DFT results

We ran r2SCAN meta-GGA on Zr2Cd (space group I4/mmm) and found that its Drude plasma frequency in the a direction is 4.3 eV and its plasma frequency ω_p along c is 3.9 eV.
When AuEuP (space group P6₃/mmc) is calculated with DFT (PBEsol), the ω_p for majority-spin electrons is 1.5 eV, the density of states at the Fermi energy in the majority spin channel is 0.31 per eV per atom, the majority-spin electron–phonon coupling constant λ is 0.17, the transport e-ph coupling strength of majority-spin electrons is 0.19, the spin-resolved plasma frequency (minority channel) is 0.70 eV and the minority-spin electronic density of states N_↓(E_F) is 0.011 per eV per atom.
When CrSi2-type HfSn₂ is calculated with r2SCAN meta-GGA, the ω_p is 4.7 eV, the rms Fermi velocity is 0.70 ×10⁶ m/s, the DOS at E_F summed over both spin channels is 0.38 per eV per atom, the electron-phonon coupling strength is 0.36, the electron–phonon transport coupling constant λ_tr is 0.36 and the phonon energy ħω where cumulative λ_tr(ω) reaches λ_tr/2 is 12 meV.
We ran r2SCAN meta-GGA on Al₆AuSr (space group P4/mmm) and found that its Drude plasma frequency in the a direction is 4.6 eV and its plasma frequency ω_p along c is 4.0 eV.